First-principles data

* Ti2NbMoS8 in C2/m: DFT-PBE density of states N(E) averaged over approximately E_F ± 0.4 eV 0.472 states/eV per atom
* YCu₃Te₃ in R3̄, #148, using the YCu₃Se₃ cell parameters: DFT-PBEsol density of states N(E) averaged over approximately E_F ± 0.4 eV 0.100 states/eV per atom
* Ti₃NiSi₄ in Pmc2₁, #26, under biaxial strain of -0.5% in the (001) plane: DFT-PBE density of states N(E) averaged over approximately E_F ± 0.4 eV 0.548 states/eV per atom, total energy per atom referenced to zero strain 0.436 meV/atom, mean in-plane stress σ_∥ (positive = tensile) -0.986 GPa
* Pb5Ge11 in P3m1: DFT (LDA) (remark: doubtful: the k-mesh, or the interpolation on it, may be too coarse) density of states N(E) averaged over approximately E_F ± 0.4 eV 0.227 states/eV per atom
* CoSe in P6₃/mmc, #194: DFT-PBEsol density of states N(E) averaged over approximately E_F ± 0.4 eV 0.923 states/eV per atom
* Re₂WTiTe₈ in Pm, #6, P = 0.5 GPa: r2SCAN+rVV10 density of states N(E) averaged over approximately E_F ± 0.4 eV 0.402 states/eV per atom
* Ge₅C₇ in Cm, #8: DFT-PBEsol density of states N(E) averaged over approximately E_F ± 0.4 eV 0.191 states/eV per atom
* Ge₃As₄ in P6₃/m, #176: rSCAN density of states N(E) averaged over approximately E_F ± 0.4 eV 0.225 states/eV per atom
* LiCuTi₄S₈ in F4̄3m, #216: WC (remark: doubtful) density of states N(E) averaged over approximately E_F ± 0.4 eV 0.486 states/eV per atom
* HfNbGe₂O₈ in P4̄m2, #115, P = 4.5 GPa: DFT (LDA) density of states N(E) averaged over approximately E_F ± 0.4 eV 0.175 states/eV per atom
* NbWV₂S₈ in P6̄m2, #187, non-spin-polarized: rSCAN (remark: doubtful) density of states N(E) averaged over approximately E_F ± 0.4 eV 0.534 states/eV per atom
* VTaNb₂N₄ in P3m1, #156, 14% unlike-species pairs, P3m1 ordering: LAK density of states N(E) averaged over approximately E_F ± 0.4 eV 0.114 states/eV per atom
* La₂Ni₈AlGa in P6̄m2, #187, [11̄00], [0001] shear strain component = +6.75%: DFT-r2SCAN density of states N(E) averaged over approximately E_F ± 0.4 eV 0.641 states/eV per atom
* CoAg₄ in P1̄, #2: DFT-PBE density of states N(E) averaged over approximately E_F ± 0.4 eV 0.728 states/eV per atom, maximum site-projected spin moment 1.739 μB
* HfMoCN in P6̄, #174: WC density of states N(E) averaged over approximately E_F ± 0.4 eV 0.317 states/eV per atom
* ZrPtCo5Ge6 in Cmm2: DFT-PBE density of states N(E) averaged over approximately E_F ± 0.4 eV 0.677 states/eV per atom
* pyrite-type PdS₂ in Pa3̄, #205: DFT (LDA) density of states N(E) averaged over approximately E_F ± 0.4 eV 0.551 states/eV per atom, VRH shear modulus G 25.50 GPa, E_VRH 71.71 GPa, elastic modulus C11 147.2 GPa, elastic modulus C12 116.9 GPa, elastic modulus C44 36.12 GPa
* Be12Co in I4/mmm, -1% biaxial strain in the (001) plane: DFT-PBEsol density of states N(E) averaged over approximately E_F ± 0.4 eV 0.165 states/eV per atom, total energy per atom referenced to zero strain 1.912 meV/atom, mean in-plane stress σ_∥ (positive = tensile) -3.802 GPa
* HfTi₄V₂N₇ in R3m, #160, under biaxial strain of -1.5% in the (0001) plane: DFT-PBEsol density of states N(E) averaged over approximately E_F ± 0.4 eV 0.480 states/eV per atom, total energy per atom referenced to zero strain 7.086 meV/atom, mean in-plane stress σ_∥ (positive = tensile) -8.260 GPa
* HfTi₇Si₈ in Fmmm, #69, under biaxial strain of +3% in the (100) plane: DFT-PBEsol density of states N(E) averaged over approximately E_F ± 0.4 eV 0.618 states/eV per atom, total energy per atom referenced to zero strain 15.51 meV/atom, mean in-plane stress σ_∥ (positive = tensile) 5.747 GPa
* TaW2MoSe8 in P3m1, -1.2% biaxial strain in the (0001) plane: DFT (LDA) density of states N(E) averaged over approximately E_F ± 0.4 eV 0.206 states/eV per atom
* TaNbGe₄ in P2, #3: DFT-PBEsol density of states N(E) averaged over approximately E_F ± 0.4 eV 0.331 states/eV per atom
* NbW₃Se₄Te₄ in Pm, #6, [010], [100] shear strain component = +1.5%: DFT (LDA) (remark: doubtful) density of states N(E) averaged over approximately E_F ± 0.4 eV 0.312 states/eV per atom
* W2Hf2SeSTe6 in Pm: DFT-r2SCAN density of states N(E) averaged over approximately E_F ± 0.4 eV 0.305 states/eV per atom
* WRu₃O₈ in P2/m, #10, under biaxial strain of +4.5% in the (001) plane, other dimensions fixed: DFT-PBEsol (remark: doubtful: the average over energy may be far from the value at the Fermi level itself, and can even change the other way) density of states N(E) averaged over approximately E_F ± 0.4 eV 0.693 states/eV per atom
* Ta₂MoCo₉ in R3m, #160, under biaxial strain of +1.6% in the (0001) plane: DFT (LDA) density of states N(E) averaged over approximately E_F ± 0.4 eV 0.999 states/eV per atom, total energy per atom referenced to zero strain 10.45 meV/atom, mean in-plane stress σ_∥ (positive = tensile) 8.976 GPa
* LiGaTe₂ in P4/mmm, #123: DFT (LDA) density of states N(E) averaged over approximately E_F ± 0.4 eV 0.383 states/eV per atom
* Li₂La₂Ti₃S₁₀ in I4/mmm, #139, P = 4 GPa: WC (remark: doubtful) density of states N(E) averaged over approximately E_F ± 0.4 eV 0.132 states/eV per atom
* CdBi₂O₆ in P4₂/mnm, #136, using the ZnBi₂O₆ cell parameters: DFT-PBEsol (remark: doubtful) density of states N(E) averaged over approximately E_F ± 0.4 eV 0.125 states/eV per atom
* Nb₈N₅ in P4/mmm, #123: MS2 density of states N(E) averaged over approximately E_F ± 0.4 eV 0.549 states/eV per atom
* RePtS₂Te₂ in Imm2, #44, under biaxial strain of +2% in the (100) plane: rSCAN density of states N(E) averaged over approximately E_F ± 0.4 eV 0.434 states/eV per atom
* δ3-MoN: DFT-PBEsol density of states N(E) averaged over approximately E_F ± 0.4 eV 0.401 states/eV per atom